Calculated properties

* Si(001) 2×1 surface without co-adsorbates, reaction OH* → O* + H* (decomposition of an adsorbed fragment; the group's H moves to a surface Si atom that is two bonds from its site, and its O atom bonds to a surface Si atom that is bonded to its site) at the two atoms of one dimer (Si-OH and Si-H), surface supercell of 2.36 nm²: rev-vdW-DF2//r²SCAN+rVV10 (remark: r2SCAN+rVV10 missed its lab check on barriers; a spin crossing wasn't calculated; its electronic state is in doubt) activation barrier (from the start of the path) 1.53 eV, reverse barrier 1.39 eV
* a-SiO₂ with 4.1 F atoms/nm², etch step (*O)2SiF2 + CH3F(g) → (*O)SiF3 + *OCH3 (CH3F breaking the Si-O back bond), Si site with initial bond lengths Si-F 1.56, 1.58 Å and Si-O 1.60, 1.61 Å, breaking the 1.61 Å bond, 1.45 nm² cell: RPBE//r²SCAN+rVV10 (remark: r2SCAN+rVV10 missed its lab check on barriers; one patch of a glass that a learned potential made; one site of one small amorphous model; the surface is metastable, as it has a lower form) activation barrier (from the adsorbed state) 2.54 eV, transition-state energy (relative to the separated reactants) 2.80 eV, reverse barrier 2.43 eV, overall barrier (largest rise from any state to a later one) 2.80 eV